polar o-phase (Pca21) HfO₂ (011) film with 8 layers of metal ions and vacuum on both sides, polar axis: c, in-plane lattice: relaxed, areas: as cut, surfaces: bare, face labels: by as-cut polarization; r2SCAN+rVV10 (remark: not checked against measurements; the film left that phase as it relaxed, and what it became depends on the search); cation sublattice layer spacing L1–L2 (L1 at the positive face of the polarization P): 1.090 Å; cation sublattice layer spacing L2–L3 (L1 at the positive face of the polarization P): 2.596 Å; cation sublattice layer spacing L3–L4 (L1 at the positive face of the polarization P): 1.212 Å; cation sublattice layer spacing L4–L5 (L1 at the positive face of the polarization P): 2.530 Å; cation sublattice layer spacing L5–L6 (L1 at the positive face of the polarization P): 1.212 Å; cation sublattice layer spacing L6–L7 (L1 at the positive face of the polarization P): 2.597 Å
clean Mo(110), Xe atom (bonded to Mo of the surface) of reacted XeF2 (split into Xe (on Mo) and 2 × F (on Mo)), adsorbed at a surface density of 0.89 × 10¹⁴ per cm²; PBEsol ΔSCF on r2SCAN+rVV10 geometries (remark: its lab check passed, but had no case like this; other products may be lower); binding energy of the Xe 3d5/2 photoemission line (zero at the Fermi level, calibrated using one measured line): 670.43 eV
hexagonal Pt₂B [P6₃/mmc], DFT-r2SCAN optimised crystal structure; LAK (remark: the lattice has imaginary phonons at 295 K in one or more functionals); G/A (ballistic) across (0001): 0.726 ×10¹⁵ S/m²; G/A (ballistic) across (101̄0): 0.845 ×10¹⁵ S/m²; G/A (ballistic) across (112̄0): 0.875 ×10¹⁵ S/m²; G/A (ballistic) across (101̄1): 0.849 ×10¹⁵ S/m²
cubic PdAl [P2₁3], (100) surface, outer planes as cut: AlPd/AlPd/Al/Pd at depths of 0.0/1.5/2.4/2.5 Å; RPBE//rev-vdW-DF2 (remark: not checked against measurements); surface energy per unit area: 1.71 J m⁻²
CrOCl + Cl⁺ + 2e⁻ channel in the electron ionization of gas-phase CrOCl₂; B2GP-PLYP-D3(BJ)//ωB97X-D3(BJ) (remark: not checked against measurements; spin-contaminated); thermodynamic energy threshold E_thr at 0 K: 16.88 eV
isolated system of one neutral carbon atom and one neutral mercury atom, collision: head-on, energy: CM frame, electronic state: lowest found; scalar-relativistic LDA (remark: not checked against measurements); closest-approach distance at 1000 eV: 0.4564 Å; closest-approach distance at 3000 eV: 0.3027 Å
P21/m AuAl(010) with 15.0 O atoms per nm², deposited at random and annealed, mean of 2 samples, 160 Å² surface cell, cell with β = 92°; PBEsol with spin–orbit coupling + Boltzmann transport (remark: the same calculation in r2SCAN missed its lab check on pure metals; a wider cell would probably scatter more); surface diffuseness 1 − p (0 = fully specular): 0.680; resistivity increase due to surface scattering times film thickness, per surface, for thick films, averaged over the direction of current flow: 14.24 μΩ cm nm; thickness-normalized surface resistivity contribution, Δρ·t per surface, thick film, [100] current direction: 18.64 μΩ cm nm; added resistivity times thickness per surface of a thick film (current perpendicular to [100]): 9.85 μΩ cm nm
SiCl₄ on clean Ti(0001), adsorbed without dissociation, 0.84/nm²; r2SCAN+rVV10 (remark: the slab's magnetism is unchecked; the slab's magnetism is probably much exaggerated; at best metastable, as a reacted form is lower in r2SCAN+rVV10); surface deformation energy: 0.04 eV; energy cost of distorting the adsorbate from its free geometry to its adsorbed geometry: 0.01 eV; adsorbate-surface interaction energy E_int at the adsorbed geometry: -0.55 eV; dispersion component of the adsorption energy from the nonlocal correlation functional: -0.38 eV; ΔZPE_ads: 0.00 eV; highest harmonic wavenumber of the adsorbate: 604 cm^-1